First-principles data

| Crystal | Symmetry | System | Functional | Remark | Result |
|---|---|---|---|---|---|
| Co4RuAl3 | P4mm | - | MS1 | - | net magnetic moment 0.7 μB/atom |
| C₂H₆N₄Se₂ | P2₁/c | - | rVV10 | without LO-TO splitting | highest zone-center phonon frequency 3265 cm-1 |
| WTa₂S₄Se₂ | P6̄m2 | (0001) in-plane biaxial strain of -4.5%, no out-of-plane cell relaxation | HSE06+D3(BJ) | - | density of states within about 0.2 eV of the Fermi level 0.348 states/eV per atom |
| SnGe₃Pb₆ | I4̄m2 | (001) plane strained biaxially by +1.5% | DFT-r2SCAN | - | density of states within about 0.2 eV of the Fermi level 0.218 states/eV per atom; energy relative to the unstrained cell 2.320 meV/atom; mean in-plane stress, positive in tension 0.657 GPa |
| TaCr₂Co₅ | Cmmm | - | DFT-PBEsol | - | lowest optical phonon at the zone centre (negative if imaginary) 133.3 cm⁻¹ |
| Rb₂KAg₃Bi₂ | R3̄m | - | MACE-MPA-0 (machine-learned potential) | - | elastic constant C44 4.29 GPa; Poisson's ratio (Hill average) 0.360; longitudinal speed of sound in a polycrystal 2.192 km/s; transverse speed of sound in a polycrystal 1.026 km/s; elastic Debye temperature 104.6 K |
| RhSeSO₈ | Cm | - | r2SCAN+D3(BJ) | - | net magnetic moment 0.1 μB/atom |
| Be₂BO₃H | R3̄c | (0001) plane strained biaxially by -1.5% | mTASK | - | hole mass (harmonic mean over directions) 1.699 m_e |
| TaNiGe | Imm2 | - | SevenNet-0 (machine-learned potential) | - | elastic Debye temperature 216.6 K |
| In₄Al₃Sb₄As₃ | Imm2 | - | DFT-r2SCAN | - | density 4.991 g/cm³; mean distance to the nearest neighbour 2.656 Å; lattice constant a 4.383 Å; lattice constant b 4.396 Å; lattice constant c 43.24 Å; mean distance from the In site to its 4 nearest neighbours 2.711 Å |
| CoNiAl | I4mm | - | MACE-MPA-0 (machine-learned potential) | - | elastic constant C44 129.7 GPa; Poisson's ratio (Hill average) 0.316; longitudinal speed of sound in a polycrystal 5.993 km/s; transverse speed of sound in a polycrystal 3.108 km/s; elastic Debye temperature 458.2 K |
| MnCoCdSi | P4mm | - | WC | - | density of states within about 0.2 eV of the Fermi level 0.389 states/eV per atom; mean Fermi velocity 4.220 10⁵ m/s; spin polarisation near the Fermi level 1.14 %; largest spin moment on one atom 2.438 μB |